First-principles data

Q: What does SevenNet-l3i5 (machine-learned potential) give for Al₃Pd₇ (space group C2/m)?
A: The Hill-averaged shear modulus GH is 45.04 GPa, the Hill-averaged Young's modulus is 123.2 GPa, the ν_VRH is 0.367, the longitudinal wave speed cL in a polycrystal is 4.835 km s⁻¹, the isotropic aggregate VS is 2.213 km s⁻¹ and the θD from elastic constants is 301.6 K.

Q: What does MACE-MPA-0 (machine-learned potential) give for HgIr₄Tl₃ (space group P4/mmm)?
A: The Hill-averaged shear modulus GH is 36.44 GPa, the Hill-averaged Young's modulus is 101.7 GPa, the elastic stiffness constant C11 is 221.6 GPa, the elastic stiffness constant C12 is 131.8 GPa, the elastic stiffness constant C13 is 153.4 GPa and the elastic stiffness constant C33 is 164.1 GPa.

Q: What does PET-OMat-S (machine-learned potential) give for AuAgSn4 (space group Fd-3m)?
A: The Hill-averaged shear modulus GH is 4.44 GPa, the Hill-averaged Young's modulus is 12.98 GPa, the maximum phonon frequency at Γ (simulation cell) is 126.4 cm-1, the relative energy vs. P4/mmm ordering is 0.148 meV per atom, the ν_VRH is 0.460 and the longitudinal wave speed cL in a polycrystal is 2.692 km s⁻¹.

Task: estimate the PET-MAD-S 1.6 (machine-learned potential) result for Au₂CuTe₄Ti (space group I4̄2m).
Answer: Hill-averaged shear modulus GH 4.29 GPa, Hill-averaged Young's modulus 12.57 GPa, elastic stiffness constant C11 62.73 GPa, elastic stiffness constant C12 61.10 GPa, elastic stiffness constant C13 53.40 GPa and elastic stiffness constant C33 64.24 GPa

Task: estimate the PET-OMat-S (machine-learned potential) result for CoHf₅ (space group Cmmm).
Answer: Hill-averaged shear modulus GH 44.11 GPa, Hill-averaged Young's modulus 116.8 GPa, ν_VRH 0.325, longitudinal wave speed cL in a polycrystal 3.597 km s⁻¹, isotropic aggregate VS 1.833 km s⁻¹ and θD from elastic constants 225.1 K

Task: estimate the GGA-PBEsol result for Cs₂I₄O₂U (space group C2/m).
Answer: Hill-averaged shear modulus GH 3.09 GPa, Hill-averaged Young's modulus 8.27 GPa, isotropic aggregate VS 0.785 km s⁻¹ and θD from elastic constants 77.76 K

Q: What does HSE06 give for Ti2GaAl3 (space group R-3m)?
A: The Hill-averaged shear modulus GH is 103.2 GPa, the Hill-averaged Young's modulus is 241.7 GPa, the elastic stiffness constant C11 is 260.2 GPa, the elastic stiffness constant C12 is 51.87 GPa, the elastic stiffness constant C13 is 54.68 GPa and the elastic stiffness constant C33 is 258.0 GPa.

Task: estimate the GGA-PBEsol result for Au₂CdSe₃SiTe (space group Cm) (under 0.5 GPa).
Answer: Hill-averaged shear modulus GH 14.90 GPa, Hill-averaged Young's modulus 39.91 GPa, ν_VRH 0.340, longitudinal wave speed cL in a polycrystal 2.852 km s⁻¹ and isotropic aggregate VS 1.406 km s⁻¹

Q: What does MACE-MPA-0 (machine-learned potential) give for HgZn3S2Se2 (space group R3m)?
A: The Hill-averaged shear modulus GH is 20.90 GPa, the Hill-averaged Young's modulus is 55.53 GPa, the elastic stiffness constant C11 is 80.59 GPa, the elastic stiffness constant C12 is 38.96 GPa, the elastic stiffness constant C13 is 34.24 GPa and the elastic stiffness constant C33 is 112.4 GPa.

Q: What does GGA-PBEsol give for PtSTe (space group F-43m)?
A: The Hill-averaged shear modulus GH is 22.17 GPa, the Hill-averaged Young's modulus is 57.35 GPa, the elastic stiffness constant C11 is 66.34 GPa, the elastic stiffness constant C12 is 36.29 GPa and the elastic stiffness constant C44 is 28.77 GPa.

Task: estimate the PET-OMat-S (machine-learned potential) result for In₄LiY₅ (space group P4/mmm).
Answer: Hill-averaged shear modulus GH 20.97 GPa, Hill-averaged Young's modulus 55.23 GPa, elastic stiffness constant C11 63.17 GPa, elastic stiffness constant C12 36.50 GPa, elastic stiffness constant C13 48.74 GPa and elastic stiffness constant C33 61.86 GPa

Q: What does LDA give for trilithium nitride (space group Pm3̄m)?
A: The Hill-averaged shear modulus GH is 26.11 GPa, the Hill-averaged Young's modulus is 65.86 GPa, the elastic stiffness constant C11 is 124.9 GPa, the elastic stiffness constant C12 is 6.42 GPa and the elastic stiffness constant C44 is 13.98 GPa.

Task: estimate the SevenNet-0 (machine-learned potential) result for Au₈Hf₃Ta (space group Immm).
Answer: Hill-averaged shear modulus GH 22.65 GPa, Hill-averaged Young's modulus 65.07 GPa, ν_VRH 0.437, longitudinal wave speed cL in a polycrystal 3.429 km s⁻¹, isotropic aggregate VS 1.151 km s⁻¹ and θD from elastic constants 147.2 K

Task: estimate the SevenNet-0 (machine-learned potential) result for NiSi₂ZnZr (space group I4̄m2).
Answer: Hill-averaged shear modulus GH 43.70 GPa, Hill-averaged Young's modulus 120.5 GPa, elastic stiffness constant C11 196.4 GPa, elastic stiffness constant C12 147.0 GPa, elastic stiffness constant C13 143.9 GPa and elastic stiffness constant C33 226.9 GPa

Task: estimate the SevenNet-l3i5 (machine-learned potential) result for OSc₃Ti (space group Pm3̄m) (remark: not the ground state).
Answer: Hill-averaged shear modulus GH 36.88 GPa, Hill-averaged Young's modulus 97.92 GPa, elastic stiffness constant C11 137.6 GPa, elastic stiffness constant C12 73.03 GPa, elastic stiffness constant C44 40.30 GPa and ν_VRH 0.327

Q: What does LDA give for YFeB (space group P4/nmm) (remark: doubtful)?
A: The Hill-averaged shear modulus GH is 47.67 GPa, the Hill-averaged Young's modulus is 116.2 GPa, the elastic stiffness constant C11 is 157.8 GPa, the elastic stiffness constant C12 is 33.50 GPa, the elastic stiffness constant C13 is 43.91 GPa and the elastic stiffness constant C33 is 83.03 GPa.

Task: estimate the PET-OMAD-S (machine-learned potential) result for Cd₃Mg₂STe₄ (space group Cm).
Answer: Hill-averaged shear modulus GH 13.16 GPa, Hill-averaged Young's modulus 35.59 GPa, ν_VRH 0.352, longitudinal wave speed cL in a polycrystal 3.441 km s⁻¹, isotropic aggregate VS 1.643 km s⁻¹ and θD from elastic constants 174.0 K

Task: estimate the SevenNet-0 (machine-learned potential) result for Mn₄TiV (space group P3̄m1).
Answer: Hill-averaged shear modulus GH 33.42 GPa, Hill-averaged Young's modulus 95.62 GPa, elastic stiffness constant C11 295.4 GPa, elastic stiffness constant C12 215.3 GPa, elastic stiffness constant C13 193.2 GPa and elastic stiffness constant C33 273.9 GPa

Q: What does PET-OMat-S (machine-learned potential) give for Co₄Ga₃Nb (space group I4/mmm)?
A: The Hill-averaged shear modulus GH is 72.33 GPa, the Hill-averaged Young's modulus is 189.2 GPa, the elastic stiffness constant C11 is 278.7 GPa, the elastic stiffness constant C12 is 80.87 GPa, the elastic stiffness constant C13 is 134.3 GPa and the elastic stiffness constant C33 is 224.2 GPa.

Q: What does MEAM (force field) give for Fe6CoNi3 (space group P4mm)?
A: The Hill-averaged shear modulus GH is 60.54 GPa, the Hill-averaged Young's modulus is 163.6 GPa, the elastic stiffness constant C11 is 311.2 GPa, the elastic stiffness constant C12 is 85.29 GPa, the elastic stiffness constant C13 is 151.8 GPa and the elastic stiffness constant C33 is 250.3 GPa.

Task: estimate the MACE-MPA-0 (machine-learned potential) result for FeTa₅ (space group Cmmm).
Answer: Hill-averaged shear modulus GH 63.03 GPa, Hill-averaged Young's modulus 172.7 GPa, ν_VRH 0.370, longitudinal wave speed cL in a polycrystal 4.408 km s⁻¹, isotropic aggregate VS 2.003 km s⁻¹ and θD from elastic constants 261.9 K

Q: What does MACE-MPA-0 (machine-learned potential) give for Al₂Cu₂HgS₅ (space group Cc)?
A: The Hill-averaged shear modulus GH is 21.00 GPa, the Hill-averaged Young's modulus is 55.80 GPa, the maximum phonon frequency at Γ (simulation cell) is 452.9 cm-1, the energy difference ΔE with respect to the Cm arrangement having 68% dissimilar-atom pairs is 19.47 meV per atom, the ν_VRH is 0.329 and the longitudinal wave speed cL in a polycrystal is 4.351 km s⁻¹.

Q: What does MACE-MPA-0 (machine-learned potential) give for AuInNi₂ (space group P4/mmm)?
A: The Hill-averaged shear modulus GH is 50.61 GPa, the Hill-averaged Young's modulus is 135.1 GPa, the elastic stiffness constant C11 is 193.8 GPa, the elastic stiffness constant C12 is 94.71 GPa, the elastic stiffness constant C13 is 121.0 GPa and the elastic stiffness constant C33 is 161.3 GPa.

Q: What does r²SCAN give for Ni₅Rh₃ (space group I4̄m2) (remark: doubtful)?
A: The Hill-averaged shear modulus GH is 104.8 GPa, the Hill-averaged Young's modulus is 271.9 GPa, the elastic stiffness constant C11 is 306.5 GPa, the elastic stiffness constant C12 is 189.3 GPa, the elastic stiffness constant C13 is 175.3 GPa and the elastic stiffness constant C33 is 314.8 GPa.